First-principles data

Crystal	System	Method	Remark	ΔE_B(O 1s, initial state) with respect to the pristine-film O average [eV]	O 1s binding energy shift in the initial-state approximation, relative to the same atom without the defect [eV]
a-InGaZnO (In:Ga:Zn = 2:2:1)	O atom (bonded to 2 In and 1 Ga; 2.66 Å from the defect) at interstitial H (charge -1; as a hydroxyl; nearest metals In at 2.6 Å, Ga at 2.7 Å, In at 2.8 Å, Ga at 2.8 Å and In at 2.8 Å)	DFT (r2SCAN)	not checked against measurements; a learned potential made the glass; metals trap two of the electrons, and in HSE06 such forms are almost never as stable as charge +1; includes a lasting rearrangement of the glass; without the cell's charged background, about 0.2 eV higher per unit of positive charge; with the core hole its sign may differ	-0.37	-0.04
a-InGaZnO4 (cooling rate 270 K/ps)	O atom (bonded to 3 In and 1 Zn; 2.54 Å from the defect) at an O vacancy holding one H (charge -1; as H on metal; the missing O was bonded to 1 In, 1 Ga and 2 Zn; nearest metals Ga at 1.7 Å, Zn at 1.9 Å, In at 2.1 Å, Zn at 2.2 Å and Zn at 3.4 Å)	DFT (r2SCAN)	not checked against measurements; a learned potential made the glass; metals trap two of the electrons, and in HSE06 such forms are almost never as stable as charge +1; without the cell's charged background, about 0.2 eV higher per unit of positive charge; with the core hole its sign may differ	0.42	0.20
amorphous-phase Ga2O3	O atom (bonded to 2 Ga; 3.13 Å from the defect) at an O vacancy holding one H (charge -1; as H on metal; the missing O was bonded to 3 Ga; nearest metals Ga at 1.5 Å, Ga at 1.8 Å, Ga at 2.2 Å, Ga at 3.3 Å and Ga at 3.4 Å)	DFT (r2SCAN)	not checked against measurements; a learned potential made the glass; metals trap two of the electrons; without the cell's charged background, about 0.2 eV higher per unit of positive charge; with the core hole its sign may differ	-0.98	0.10
amorphous In-Ga mixed oxide with a molar In-to-Ga ratio of 3:1	O atom (bonded to 2 In and 1 Ga; to 4 In without the defect; 2.30 Å from the defect) at an O vacancy with one H 2.3 Å away (charge -1; as H on metal; the missing O was bonded to 4 In; the metals nearest to the vacant site are Ga at 1.6 Å, In at 2.2 Å, In at 2.3 Å, In at 2.6 Å and In at 3.7 Å)	DFT (r2SCAN)	not checked against measurements; a learned potential made the glass; it may ionize in a larger cell; metals trap two of the electrons, and in HSE06 such forms are almost never as stable as charge +1; without the cell's charged background, about 0.2 eV higher per unit of positive charge; with the core hole its sign may differ	-0.29	-0.14
amorphous In-Ga oxide (In:Ga = 2:1)	O atom (bonded to 3 In and 1 Ga; 2.94 Å from the defect) at interstitial H (charge +1; as a hydroxyl; nearest metals In at 2.6 Å, In at 2.6 Å, In at 2.8 Å, Ga at 2.8 Å and Ga at 3.0 Å)	DFT (r2SCAN)	not checked against measurements; a learned potential made the glass; without the cell's charged background, about 0.2 eV higher per unit of positive charge; with the core hole its sign may differ	0.74	-0.15
amorphous In-Zn mixed oxide with a molar In-to-Zn ratio of 5:1	O atom (of a hydroxyl; neighbours In at 2.24 Å (which has 6 O), In at 2.37 Å (6 O), In at 2.46 Å (6 O); H at 0.971 Å; 0.97 Å from the defect) at interstitial H (charge +1; as a hydroxyl; nearest metals In at 2.7 Å, Zn at 2.7 Å, In at 2.8 Å, In at 2.9 Å and In at 3.2 Å)	DFT (r2SCAN)	not checked against measurements; a learned potential made the glass; includes a lasting rearrangement of the glass; without the cell's charged background, about 0.2 eV higher per unit of positive charge; with the core hole its sign may differ	0.80	0.55
amorphous In-Ga-Zn oxide (In:Ga:Zn = 5:1:6)	O atom (bonded to 4 Zn; 3.37 Å from the defect) at interstitial H (charge -1; as H on metal; nearest metals Zn at 1.6 Å, Zn at 1.7 Å, In at 3.1 Å, In at 3.4 Å and Zn at 3.4 Å)	DFT (r2SCAN)	not checked against measurements; a learned potential made the glass; usually not the lowest form at this charge; includes a lasting rearrangement of the glass; without the cell's charged background, about 0.2 eV higher per unit of positive charge; with the core hole its sign may differ	0.53	-0.04
a-InGaZnO (In:Ga:Zn = 2:1:2)	O atom (bonded to 1 In, 1 Ga and 1 Zn; 2.86 Å from the defect) at interstitial H (charge -1; as H on metal; nearest metals Zn at 1.6 Å, In at 1.9 Å, Ga at 3.4 Å, Zn at 3.5 Å and Zn at 3.5 Å)	DFT (r2SCAN)	not checked against measurements; a learned potential made the glass; usually not the lowest form at this charge; without the cell's charged background, about 0.2 eV higher per unit of positive charge; with the core hole its sign may differ	-0.19	0.07
a-InGaZnO (In:Ga:Zn = 1:2:1)	O atom (bonded to 1 In and 2 Ga; 3.37 Å from the defect) at interstitial H (charge -1; as H on metal; nearest metals Zn at 1.6 Å, Ga at 1.8 Å, Ga at 2.6 Å, Ga at 3.2 Å and In at 3.2 Å)	DFT (r2SCAN)	not checked against measurements; a learned potential made the glass; usually not the lowest form at this charge; includes a lasting rearrangement of the glass; without the cell's charged background, about 0.2 eV higher per unit of positive charge; with the core hole its sign may differ	-0.09	-0.06
amorphous In-Zn oxide (In:Zn = 1:5)	O atom (bonded to 4 Zn; 3.90 Å from the defect) at interstitial H (charge +1; as a hydroxyl; nearest metals Zn at 2.3 Å, Zn at 2.4 Å, Zn at 2.5 Å, Zn at 2.5 Å and Zn at 2.8 Å)	DFT (r2SCAN)	not checked against measurements; a learned potential made the glass; without the cell's charged background, about 0.2 eV higher per unit of positive charge; with the core hole its sign may differ	0.02	0.08
a-InGaZnO (In:Ga:Zn = 1:3:6)	O atom (bonded to 1 Ga and 2 Zn; to 1 Ga and 3 Zn without the defect; 2.61 Å from the defect) at an O vacancy holding one H (charge +1; as H on metal; the missing O was bonded to 1 Ga and 3 Zn; nearest metals Zn at 1.8 Å, Zn at 1.8 Å, Zn at 2.7 Å, Zn at 2.9 Å and Ga at 2.9 Å)	DFT (r2SCAN)	not checked against measurements; a learned potential made the glass; includes a lasting rearrangement of the glass; without the cell's charged background, about 0.2 eV higher per unit of positive charge; with the core hole its sign may differ	-0.06	-0.13
amorphous In-Zn mixed oxide with a molar In-to-Zn ratio of 2:1	O atom (bonded to 3 In; 3.38 Å from the defect) at an O vacancy (charge +2; the missing O was bonded to 3 In; nearest metals In at 2.0 Å, In at 2.5 Å, In at 3.4 Å, In at 3.5 Å and In at 3.7 Å)	DFT (r2SCAN)	not checked against measurements; a learned potential made the glass; without the cell's charged background, about 0.2 eV higher per unit of positive charge; with the core hole its sign may differ	-0.51	-0.20
amorphous Ga-Zn mixed oxide with a molar Ga-to-Zn ratio of 2:1	O atom (bonded to 2 Ga; 2.19 Å from the defect) at an O vacancy holding one H (charge +1; as H on metal; the missing O was bonded to 2 Ga and 1 Zn; nearest metals Ga at 1.8 Å, Zn at 2.1 Å, Ga at 2.7 Å, Ga at 3.6 Å and Ga at 3.6 Å)	DFT (r2SCAN)	not checked against measurements; a learned potential made the glass; without the cell's charged background, about 0.2 eV higher per unit of positive charge; with the core hole its sign may differ	-0.64	0.02
a-InGaZnO (In:Ga:Zn = 1:3:2)	O atom (bonded to 1 Ga and 2 Zn; 3.84 Å from the defect) at interstitial H (charge +1; as a hydroxyl; nearest metals Zn at 2.4 Å, In at 2.5 Å, Zn at 2.6 Å, Ga at 2.8 Å and Zn at 3.5 Å)	DFT (r2SCAN)	not checked against measurements; a learned potential made the glass; without the cell's charged background, about 0.2 eV higher per unit of positive charge; with the core hole its sign may differ	-0.24	0.04
amorphous In-Ga mixed oxide with a molar In-to-Ga ratio of 1:2	O atom (bonded to 2 In and 2 Ga; 2.89 Å from the defect) at interstitial H (charge +1; as a hydroxyl; nearest metals Ga at 2.3 Å, In at 2.4 Å, In at 2.6 Å, Ga at 2.7 Å and In at 2.9 Å)	DFT (r2SCAN)	not checked against measurements; a learned potential made the glass; without the cell's charged background, about 0.2 eV higher per unit of positive charge; with the core hole its sign may differ	0.34	-0.03
amorphous In-Zn mixed oxide with a molar In-to-Zn ratio of 1:3	O atom (bonded to 1 In and 3 Zn; to 1 In and 2 Zn without the defect; 2.74 Å from the defect) at an O vacancy (charge 0; the missing O was bonded to 4 Zn; nearest metals Zn at 1.6 Å, Zn at 1.8 Å, Zn at 1.9 Å, Zn at 2.1 Å and Zn at 3.5 Å)	DFT (r2SCAN)	not checked against measurements; a learned potential made the glass; with the core hole its sign may differ	-0.11	0.14
amorphous Ga-Zn mixed oxide with a molar Ga-to-Zn ratio of 1:1	O atom (bonded to 2 Ga and 1 Zn; 2.86 Å from the defect) at an O vacancy holding two H (charge +2; as one H on metal and a hydroxyl; the missing O was bonded to 2 Ga and 1 Zn; nearest metals Ga at 1.9 Å, Ga at 1.9 Å, Ga at 3.5 Å, Zn at 3.8 Å and Ga at 3.8 Å)	DFT (r2SCAN)	not checked against measurements; a learned potential made the glass; includes a lasting rearrangement of the glass; without the cell's charged background, about 0.2 eV higher per unit of positive charge; with the core hole its sign may differ	0.17	0.05
amorphous Ga-Zn mixed oxide with a molar Ga-to-Zn ratio of 1:5	O atom (bonded to 4 Zn; 3.06 Å from the defect) at an O vacancy holding two H (charge +2; as one H on metal and a hydroxyl; the missing O was bonded to 4 Zn; nearest metals Zn at 1.9 Å, Zn at 1.9 Å, Zn at 2.3 Å, Zn at 2.9 Å and Zn at 3.1 Å)	DFT (r2SCAN)	not checked against measurements; a learned potential made the glass; without the cell's charged background, about 0.2 eV higher per unit of positive charge; with the core hole its sign may differ	0.53	-0.01
amorphous In-Ga-Zn oxide (In:Ga:Zn = 3:1:1)	O atom (bonded to 3 In and 1 Zn; 3.61 Å from the defect) at interstitial H (charge -1; as a hydroxyl; nearest metals Zn at 2.4 Å, In at 2.6 Å, Ga at 2.6 Å, In at 2.7 Å and In at 2.9 Å)	DFT (r2SCAN)	not checked against measurements; a learned potential made the glass; metals trap two of the electrons, and in HSE06 such forms are almost never as stable as charge +1; includes a lasting rearrangement of the glass; without the cell's charged background, about 0.2 eV higher per unit of positive charge; with the core hole its sign may differ	0.30	0.14
a-InGaZnO (In:Ga:Zn = 1:4:1)	O atom (bonded to 2 Ga and 1 Zn; 1.97 Å from the defect) at an O vacancy holding two H (charge +2; as one H on metal and a hydroxyl; the missing O was bonded to 2 Ga and 1 Zn; nearest metals Ga at 1.9 Å, Ga at 2.2 Å, Zn at 2.6 Å, Ga at 3.0 Å and Ga at 3.6 Å)	DFT (r2SCAN)	not checked against measurements; a learned potential made the glass; without the cell's charged background, about 0.2 eV higher per unit of positive charge; with the core hole its sign may differ	0.39	0.42
amorphous Ga-Zn oxide (Ga:Zn = 1:2)	O atom (bonded to 1 Ga and 2 Zn; 3.46 Å from the defect) at an O vacancy holding one H (charge +1; as H on metal; the missing O was bonded to 4 Zn; nearest metals Zn at 1.7 Å, Zn at 2.0 Å, Zn at 2.2 Å, Zn at 2.7 Å and Zn at 3.2 Å)	DFT (r2SCAN)	not checked against measurements; a learned potential made the glass; without the cell's charged background, about 0.2 eV higher per unit of positive charge; with the core hole its sign may differ	0.23	0.02
a-InGaZnO (In:Ga:Zn = 3:2:1)	O atom (bonded to 4 In; 3.24 Å from the defect) at interstitial H (charge -1; as H on metal; nearest metals In at 1.8 Å, Zn at 2.1 Å, Ga at 2.7 Å, Zn at 3.1 Å and Ga at 3.5 Å)	DFT (r2SCAN)	not checked against measurements; a learned potential made the glass; usually not the lowest form at this charge; without the cell's charged background, about 0.2 eV higher per unit of positive charge; with the core hole its sign may differ	-0.20	-0.12
amorphous In-Zn mixed oxide with a molar In-to-Zn ratio of 1:1	O atom (bonded to 3 In and 1 Zn; to 2 In and 1 Zn without the defect; 3.24 Å from the defect) at an O vacancy (charge +2; the missing O was bonded to 2 In and 2 Zn; nearest metals In at 2.1 Å, In at 2.2 Å, Zn at 2.4 Å, Zn at 2.7 Å and Zn at 3.3 Å)	DFT (r2SCAN)	not checked against measurements; a learned potential made the glass; without the cell's charged background, about 0.2 eV higher per unit of positive charge; with the core hole its sign may differ	0.34	0.48
a-InGaZnO (In:Ga:Zn = 2:1:1)	O atom (neighbours In at 2.00 Å (which has 4 O), In at 2.08 Å (6 O), In at 2.14 Å (4 O); 3.24 Å from the defect) at an O vacancy holding one H (charge -1; as H on metal; the missing O was bonded to 3 In and 1 Zn; nearest metals Zn at 1.7 Å, In at 1.9 Å, In at 2.0 Å, In at 2.4 Å and Ga at 3.7 Å)	DFT (r2SCAN)	not checked against measurements; a learned potential made the glass; it may ionize in a larger cell; metals trap two of the electrons, and in HSE06 such forms are almost never as stable as charge +1; without the cell's charged background, about 0.2 eV higher per unit of positive charge; with the core hole its sign may differ	-0.71	-0.57